{"compound": "interstitial O2 molecule in a-InZnO with In:Zn = 2:1", "system": "averaged over sites neighbouring voids", "method": "HSE06 (relaxed in HSE06)", "remark": "a learned potential made the glass; not checked against measurements, and a related check on crystals missed", "transition level below conduction band (0/-2) [eV]": 0.47, "transition level below conduction band (0/-1) [eV]": 0.66, "transition level below conduction band (-1/-2) [eV]": 0.28}
{"compound": "quartz (silica)", "space_group": "P3221, No. 154", "system": "H(i)-P(Si) associate, charge-state-specific ground-state geometry", "method": "DD-r2SCAN", "remark": "not checked against measurements", "lowest principal value of the elastic dipole (positive if it expands the crystal) (charge 0) [eV]": -6.1, "middle principal value of the elastic dipole (positive if it expands the crystal) (charge 0) [eV]": 4.0, "highest principal value of the elastic dipole (positive if it expands the crystal) (charge 0) [eV]": 4.9}
{"compound": "initially clean TiN(100) surface with Cl added to a coverage of 1.4 × 10¹⁴ cm⁻²", "system": "recoil ejection of Cl from the surface, Cl knocked outward at 0° to the surface normal, no atom higher, 1 Cl-Ti bond to the substrate, 0.71 nm² supercell at 0 K", "method": "r2SCAN molecular dynamics", "remark": "not checked against measurements; the fragment may still share charge with the slab where its flight was stopped; from the kinematics of one elastic head-on hit from behind, so not a sputtering threshold", "minimum He ion energy to give the threshold recoil [eV]": 11.9, "minimum Ne ion energy to give the threshold recoil [eV]": 4.70, "minimum Ar ion energy to give the threshold recoil [eV]": 4.36, "minimum Kr ion energy to give the threshold recoil [eV]": 5.20, "minimum Xe ion energy to give the threshold recoil [eV]": 6.49, "minimum electron energy to give the threshold recoil [keV]": 65.9}
{"compound": "gas-phase HfO(OH)2 fragmentation yielding HfO(OH) and OH", "method": "CCSD(T)//ωB97X-D3(BJ)", "remark": "not checked against measurements", "bond dissociation energy at 0 K [eV]": 5.17}
{"compound": "initially bare C-type (bixbyite) Y2O3(111) after HF adsorption to a surface coverage of 0.5 per square nanometer", "system": "simulation cell with a 1.94 nm² cross-section parallel to the surface", "method": "r2SCAN+rVV10", "mean Bader charge before the modification (surface O bonded to 1 H of the added atoms) [e]": -1.44, "mean Bader charge after the modification (surface O bonded to 1 H of the added atoms) [e]": -1.36, "mean length of the intact back bonds to Y before the modification (surface O bonded to 1 H of the added atoms) [Å]": 2.198, "mean length of the intact back bonds to Y after the modification (surface O bonded to 1 H of the added atoms) [Å]": 2.417}
{"compound": "Al2O3/SiO2 on Si(001)", "system": "O atom (bonded to 2 Si at 1.62 to 1.63 Å with an angle of 124°; 1.7 Å into the amorphous SiO2 from the SiO2/Al2O3 interface nearest the channel's upper face) in a stack", "method": "PBEsol ΔSCF on HSE06 geometries", "remark": "atoms' shifts narrowly missed their lab check; one small model of the interface", "core-level O 1s binding-energy shift (relative to the mean line inside the amorphous SiO2 on the channel's upper face) [eV]": -0.16, "initial-state part of the O 1s shift (relative to the mean line inside the amorphous SiO2 on the channel's upper face) [eV]": -0.19, "final-state (screening) part of the O 1s shift (relative to the mean line inside the amorphous SiO2 on the channel's upper face) [eV]": 0.03}
{"compound": "a-In-Ga-O (cation ratio In:Ga = 1:1)", "system": "O atom (bonded to 1 In and 2 Ga at 1.81 to 2.23 Å), non-defective cell, melt-quench realization 2", "method": "r2SCAN with semicore states", "remark": "such values missed their lab check; a learned potential made the glass", "quadrupole coupling C_Q of ¹⁷O [MHz]": 4.89}
{"compound": "tungsten carbide", "space_group": "P-6m2, No. 187", "system": "Si diffusion via vacancies, W-site substitutional–vacancy pair, vacancy also on the W site", "method": "PBEsol on r2SCAN geometries", "remark": "not checked against measurements", "solute-vacancy binding energy (positive if they attract) [eV]": 0.69}
{"compound": "copper dialuminide", "space_group": "I4/mcm, No. 140", "system": "vanadium dopant on an Al site", "method": "PBEsol", "remark": "not checked against measurements; it's magnetic in only some functionals", "formation energy relative to that of V's most stable site (extreme Cu-rich limit, where a native defect costs no energy) [eV]": 0.00, "formation energy relative to that of V's most stable site (extreme Al-rich limit, where a native defect costs no energy) [eV]": 0.42, "formation energy relative to that of V's most stable site (chemical potentials midway between their two extremes) [eV]": 0.00}
{"compound": "O-covered Ge(100) at 18.8 O atoms/nm², starting from the clean p(2×2) buckled-dimer surface", "system": "simulation cell with a 1.28 nm² cross-section parallel to the surface", "method": "r2SCAN+rVV10", "remark": "a rebuilt layer, which a real surface needn't reach; this method missed its lab check on level shifts", "shift of the vacuum level from the unmodified surface (against the potential deep in the slab) [eV]": 1.01}
{"compound": "one W atom on free-standing monolayer 1H-TaS2 with one S vacancy in the upper face", "system": "at the transition state for passing through", "method": "rev-vdW-DF2", "deformation energy of the sheet [eV]": 3.65}
{"compound": "a-SiO2 with OH:Si = 1:6 (Si36O75H6 cell)", "system": "reaction Si-O + NH3 → Si-NH2 + H-O of one molecule with one Si-O bond, for one 1.64 Å Si–O bond chosen for its low-energy transition state, attacked Si coordinated by 4 O, leaving O by 2 Si, Si–O–Si angle 120°", "method": "r2SCAN+rVV10", "remark": "this method missed its lab check on reaction energies; the glass is a bond-switching model", "reaction energy (from the free gas and the empty glass, negative if favourable) [eV]": -0.04}
{"compound": "isolated slab with 6 metal-atom layers built from bulk ferroelectric Pca21 ZrO2 in the (010) orientation", "system": "polar c axis, -3% in-plane biaxial strain, unpassivated", "method": "r2SCAN+rVV10", "remark": "not checked against measurements", "mean bond length of O bound to 2 cations (at the face with the lower vacuum level) [Å]": 2.02, "mean Bader charge of O bound to 2 cations (at the face with the lower vacuum level) [e]": -1.27, "mean bond length of O bound to 3 cations (at the face with the lower vacuum level) [Å]": 2.09, "mean Bader charge of O bound to 3 cations (at the face with the lower vacuum level) [e]": -1.32, "mean bond length of O bound to 4 cations (at the face with the lower vacuum level) [Å]": 2.20, "mean Bader charge of O bound to 4 cations (at the face with the lower vacuum level) [e]": -1.34}
{"compound": "zinc-blende GeSi", "space_group": "F-43m, No. 216", "system": "point defect P(Ge)", "method": "r2SCAN with HSE06 band edges", "remark": "a further charge may be stable; this method missed its lab check", "highest stable charge [e]": 1, "lowest stable charge [e]": 0.00}
{"compound": "isolated slab with 6 metal-atom layers built from bulk ferroelectric Pca21 Hf0.5Zr0.5O2 in the (001) orientation", "system": "[001] polar axis, layer-by-layer Hf/Zr ordering, in-plane lattice vectors relaxed, as-cut reference areas, adsorbate-free, faces assigned by as-cut polarity", "method": "HSE06 on r2SCAN+rVV10 geometries", "remark": "not checked against measurements", "energy of the crystal that it was cut from relative to the bulk monoclinic (P21/c) phase [meV per cation]": 67.1}
{"compound": "Si(100)-(2×1), with one Cl on each dimer atom", "system": "reaction Mo(CO)6 → Mo(CO)5* + CO, 1.18 nm² cell, gas at 10 Pa", "method": "transition-state theory on optB88-vdW//r2SCAN+rVV10", "remark": "not checked against measurements", "Arrhenius activation energy of desorption of the gaseous product (250 °C) [eV]": 0.10, "log10 of the rate constant of desorption of the gaseous product in s⁻¹ (250 °C)": 12.4}
{"compound": "splitting of adsorbed cyclo[CH(SiI)CHCHCHCH] into adsorbed Cp and adsorbed SiI on the Co/Si-terminated (100) facet of CoSi", "method": "optB88-vdW//rev-vdW-DF2", "remark": "the same calculation in rev-vdW-DF2 missed its lab check", "activation barrier from the adsorbed reactant [eV]": 0.80}
{"compound": "sphalerite-type Al0.75Sc0.25N with 4.17% Mg occupancy of the cation sites and 4.17% O occupancy of the anion sites", "system": "σ = 0, single SQS configuration, Al34Sc12Mg2N46O2", "method": "r2SCAN+rVV10", "remark": "not checked against measurements", "energy relative to the wurtzite phase [meV per formula unit]": 105.1}
{"compound": "surface reaction AlF(ads) + H(ads) → Al(ads) + HF(ads) on W(110)", "method": "RPBE//rev-vdW-DF2", "remark": "the top lies below the separated reactants or products", "activation barrier from the separately adsorbed reactants [eV]": 2.46}
{"compound": "SrSnO3 with the perovskite structure", "system": "(111) film at 0% biaxial strain, space group Pnma, pseudocubic axes a ≤ b ≤ c", "method": "PBEsol", "remark": "the same calculation in PBEsol on the r2SCAN+rVV10 structure missed its lab check", "optical permittivity along a": 4.48, "optical permittivity along b": 4.50, "optical permittivity along c": 4.50}
{"compound": "dissociation of adsorbed BH2Cl into adsorbed BH2 and Cl on Mo(111)", "method": "RPBE//rev-vdW-DF2", "remark": "not checked against measurements", "reaction energy (each species adsorbed separately) [eV]": -1.06}
{"compound": "reaction of the HF2⁻ anion with Si(OH)3–OSi(OH)3 (model compound for SiO2) that cleaves the Si–O linkage in water", "system": "associative pathway, 2 additional explicit waters, etchant concentration 1 mol/L", "method": "r2SCAN-D4/SMD//B3LYP-D4", "remark": "this method missed its lab check; the change with temperature is unreliable", "log10 of the Eyring rate per bond in s⁻¹ (80 °C, 1 mol/L of etchant)": 5.8}
{"compound": "Sc-doped polar orthorhombic (Pca2_1) ZrO2 with Sc on 6.25% of cation sites, compensating vacancies on 1.56% and uncompensated vacancies on 3.12% of the O sites", "system": "σ = 0, single SQS configuration, Zr30Sc2O61", "method": "r2SCAN+rVV10", "volume per cation site [Å³]": 33.77, "mean polar displacement of the anions from their fluorite sites [Å]": 0.276}
{"compound": "tetragonal (P42/nmc) HfO2 with Y on 6.25% of the cation sites and compensating vacancies on 1.56% of the O sites", "system": "stress-free, one quasi-random Hf30Y2O63 cell", "method": "HSE06 on r2SCAN+rVV10 geometries", "remark": "the same calculation in r2SCAN+rVV10 missed its lab check", "energy relative to the polar Pca21 phase [meV per formula unit]": 39.2}
{"compound": "gas-phase reaction PH2(OSiMe3) → PH + SiMe3(OH)", "method": "ωB97M-V//PBE0-D3(BJ)", "remark": "not checked against measurements", "reaction enthalpy at 298 K [kJ/mol]": 226.4, "Gibbs energy of reaction at 298 K and 1 bar [kJ/mol]": 182, "Gibbs energy of reaction at 500 K and 1 bar [kJ/mol]": 150, "Gibbs energy of reaction at 700 K and 1 bar [kJ/mol]": 117}
{"compound": "AlTiN2", "space_group": "I41/amd, No. 141", "system": "Cu diffusion via vacancies, ordered alloy, substitutional on the N site, paired with a N vacancy", "method": "r2SCAN", "remark": "this method missed its lab check", "activation energy of diffusion at a fixed vacancy concentration [eV]": 2.69}
{"compound": "TaOCl + Cl⁻ channel of DEA to gaseous TaOCl2", "method": "r2SCAN-D4//ωB97X-D3(BJ)", "remark": "not checked against measurements; a ground state's spin is unsure; lacks the spin-orbit correction", "thermochemical threshold energy at 0 K [eV]": 1.84}
{"compound": "CO/β-Ga2O3(010) (clean surface)", "system": "not dissociated, surface concentration 0.73E14 cm-2", "method": "r2SCAN+rVV10", "remark": "the surface is metastable, as it has a lower form; a bond of the surface opens", "net Bader charge on the adsorbate [e]": 0.09, "vacuum level shift on adsorption [eV]": 0.07}
{"compound": "isolated Cu adatom on Cu(111) carrying one Cl atom per four surface atoms", "method": "transition-state theory on r2SCAN+rVV10", "remark": "not checked against measurements; the added element's arrangement is assumed", "rate per path of hopping in the easiest direction (25 °C) [s⁻¹]": 2.2e+08, "rate per path of hopping in the easiest direction (100 °C) [s⁻¹]": 1.6e+09, "rate per path of hopping in the easiest direction (250 °C) [s⁻¹]": 1.5e+10, "rate per path of hopping in the easiest direction (400 °C) [s⁻¹]": 5.3e+10}
{"compound": "wurtzite gallium nitride", "system": "point defect Ga(N), spin-polarized, total moment 0 μB at charge state +4 and 1 μB at charge state +3", "method": "HISS", "remark": "one charge is never the lowest (negative U); an unsure charge correction; from an extrapolated curve; such barriers missed their lab check, and real ones can be far lower", "classical capture barrier from the configuration-coordinate curves (electron capture at charge +4) [eV]": 1.73}
{"compound": "the gas-phase dissociation SiF4(NHMe2) → SiF3(NHMe2) + F", "method": "PBE0-D3(BJ)//ωB97X-D3(BJ)", "remark": "not checked against measurements", "bond dissociation energy at 0 K [eV]": 6.53}
{"compound": "amorphous InGaZnO4 (cooled at 270 K/ps)", "system": "H atom (of a hydroxyl; nearest O at 0.966 and 2.48 Å; its O has Ga at 2.05 Å (which has 5 O), Ga at 2.10 Å (5 O), Zn at 2.18 Å (4 O)) at interstitial H (charge -1; as a hydroxyl; nearest metals Ga at 2.5 Å, Ga at 2.6 Å, Zn at 2.6 Å, Ga at 2.8 Å and Zn at 2.9 Å)", "method": "HSE06 on r2SCAN geometries", "remark": "such values missed their lab check, which had only other elements; a learned potential made the glass; it may ionize in a larger cell; metals trap two of the electrons, and in HSE06 such forms are almost never as stable as charge +1", "quadrupole coupling C_Q of ²H [MHz]": 0.302, "field-gradient asymmetry η": 0.04}